Computed values

- NiRu3W2 (Cm, #8): r2SCAN+SOC density of states within about 0.2 eV of the Fermi energy 1.018 states/eV per atom
- MoHf4 (R-3m, #166), on the lattice of Ta4Mo: HSE06 hybrid DFT density of states within about 0.2 eV of the Fermi energy 0.547 states/eV per atom, Voigt–Reuss–Hill shear modulus 80.17 GPa, Hill Young's modulus EH 214.6 GPa, single-crystal elastic constant C11 315.9 GPa, single-crystal elastic constant C12 159.4 GPa, single-crystal elastic constant C13 161.9 GPa
- HfTiNi2Si2 (Amm2), +1.5% biaxial strain in the (001) plane: MGGAC density of states within about 0.2 eV of the Fermi energy 0.523 states/eV per atom
- Zr4FeAl2O (P-3m1): r2SCAN meta-GGA density of states within about 0.2 eV of the Fermi energy 0.619 states/eV per atom
- YRu2NiGa4 (R-3m): DFT-LDA density of states within about 0.2 eV of the Fermi energy 0.520 states/eV per atom
- CrCs2ClBr5 (I4mm, #107), -1.2% biaxial strain in the (001) plane: r2SCAN meta-GGA density of states within about 0.2 eV of the Fermi energy 0.729 states/eV per atom, spin polarization near EF 59.05 %, maximum spin magnetic moment on a single atom 2.840 μB, ΔE vs. the undeformed cell 0.349 meV per atom, average in-plane stress (σxx + σyy)/2 (tensile > 0) -0.270 GPa
- GeSiC (P-3m1, #164): rev-vdW-DF2 density of states within about 0.2 eV of the Fermi energy 0.187 states/eV per atom
- CuUBa2S6 (Fm-3m, #225): HSE06 hybrid DFT density of states within about 0.2 eV of the Fermi energy 0.749 states/eV per atom
- Si5CSn4 (R3m, #160), +1% biaxial strain in the (11-20) plane, other dimensions held: DFT (PBEsol) density of states within about 0.2 eV of the Fermi energy 0.100 states/eV per atom, ΔE vs. the undeformed cell 2.413 meV per atom, average in-plane stress (σxx + σyy)/2 (tensile > 0) 1.695 GPa
- RhMn3Ti4 (P4/mmm, #123), -1.5% uniaxial strain along [110]: AM05 density of states within about 0.2 eV of the Fermi energy 0.861 states/eV per atom
- In2Mn6N (P4/mmm, #123): DFT-LDA density of states within about 0.2 eV of the Fermi energy 1.245 states/eV per atom, spin polarization near EF -29.96 %, maximum spin magnetic moment on a single atom 3.217 μB
- Nb2GeSe2 (R-3m): r2SCAN meta-GGA density of states within about 0.2 eV of the Fermi energy 0.492 states/eV per atom
- quaternary Heusler CrFeCoGe (F-43m): HSE12s density of states within about 0.2 eV of the Fermi energy 0.428 states/eV per atom, spin polarization near EF -34.23 %, maximum spin magnetic moment on a single atom 2.861 μB
- RuCoNiSi6 (Imm2): DFT (PBEsol) density of states within about 0.2 eV of the Fermi energy 0.343 states/eV per atom
- SnIn3Mg4 (P4/mmm, #123), on the lattice of Mg4In3Ga: LDA (VWN) (remark: doubtful) density of states within about 0.2 eV of the Fermi energy 0.403 states/eV per atom
- IrW3 (Pm-3n, #223): DFT (PBEsol) density of states within about 0.2 eV of the Fermi energy 1.002 states/eV per atom, Voigt–Reuss–Hill shear modulus 144.2 GPa, Hill Young's modulus EH 379.3 GPa, single-crystal elastic constant C11 653.3 GPa, single-crystal elastic constant C12 184.9 GPa, single-crystal elastic constant C44 103.2 GPa
- HfV2N (P4/nmm): r2SCAN-L density of states within about 0.2 eV of the Fermi energy 0.910 states/eV per atom
- MoVP2 (P63/mmc, #194): r2SCAN meta-GGA density of states within about 0.2 eV of the Fermi energy 0.511 states/eV per atom, Voigt–Reuss–Hill shear modulus 141.8 GPa, Hill Young's modulus EH 345.1 GPa, single-crystal elastic constant C11 314.3 GPa, single-crystal elastic constant C12 99.17 GPa, single-crystal elastic constant C13 150.9 GPa
- Al4Co3Pt (P4/mmm, #123): LDA (VWN) density of states within about 0.2 eV of the Fermi energy 0.345 states/eV per atom
- Ru (Fm-3m), -1% biaxial strain in the (111) plane: DFT (PBEsol) density of states within about 0.2 eV of the Fermi energy 1.028 states/eV per atom, Fermi velocity averaged over the Fermi surface 7.034 10⁵ m/s, ΔE vs. the undeformed cell 6.830 meV per atom, average in-plane stress (σxx + σyy)/2 (tensile > 0) -8.009 GPa
- Cu2Mg3Ca2 (C2/m, #12): DFT-LDA density of states within about 0.2 eV of the Fermi energy 0.498 states/eV per atom
- Rh2MgCa2 (Immm, #71): DFT (PBEsol) density of states within about 0.2 eV of the Fermi energy 0.519 states/eV per atom, Voigt–Reuss–Hill shear modulus 29.97 GPa, Hill Young's modulus EH 78.57 GPa, ν_VRH 0.311, longitudinal wave velocity of the polycrystalline aggregate 4.695 km/s, transverse elastic wave velocity in the polycrystal 2.460 km/s
- V2MoTe6 (C2/m), -0.75% uniaxial strain along [100]: optB86b-vdW (remark: doubtful) density of states within about 0.2 eV of the Fermi energy 0.428 states/eV per atom
- KGeO (I4/mmm, #139): r2SCAN meta-GGA density of states within about 0.2 eV of the Fermi energy 0.312 states/eV per atom
- RuSe4 (C2/m, #12): optB86b-vdW density of states within about 0.2 eV of the Fermi energy 0.326 states/eV per atom
- silver indium selenide (R-3m, #166), +2.4% shear strain between [0001] and [11-20]: DFT (PBEsol) density of states within about 0.2 eV of the Fermi energy 0.346 states/eV per atom, Fermi velocity averaged over the Fermi surface 4.599 10⁵ m/s, ΔE vs. the undeformed cell 0.462 meV per atom, shear stress 0.388 GPa
- CuGa2SiO6 (P-6m2): DFT-LDA density of states within about 0.2 eV of the Fermi energy 0.209 states/eV per atom
- ZrSn2S3Te3 (P3m1, #156), +1.6% uniaxial strain along [11-20]: DFT-LDA density of states within about 0.2 eV of the Fermi energy 0.254 states/eV per atom
- Au2Fe3Ho (P6/mmm, #191), on the lattice of HoFe3Cu2: r2SCAN meta-GGA density of states within about 0.2 eV of the Fermi energy 1.338 states/eV per atom, spin polarization near EF -72.56 %, maximum spin magnetic moment on a single atom 3.789 μB
- In2CuNi2 (P-3m1, #164), +3% biaxial strain in the (0001) plane: DFT (PBEsol) density of states within about 0.2 eV of the Fermi energy 0.580 states/eV per atom, ΔE vs. the undeformed cell 17.57 meV per atom, average in-plane stress (σxx + σyy)/2 (tensile > 0) 5.955 GPa
- Al2Ru2Ce2C (C2/m, #12), -0.5% uniaxial strain along [100]: HSEsol density of states within about 0.2 eV of the Fermi energy 0.459 states/eV per atom, spin polarization near EF 0.77 %, maximum spin magnetic moment on a single atom 0.940 μB
- Al3Cu2 (P-3m1, #164), +1.6% biaxial strain in the (10-10) plane, other dimensions held: r2SCAN meta-GGA density of states within about 0.2 eV of the Fermi energy 0.237 states/eV per atom, ΔE vs. the undeformed cell 6.157 meV per atom, average in-plane stress (σxx + σyy)/2 (tensile > 0) 4.205 GPa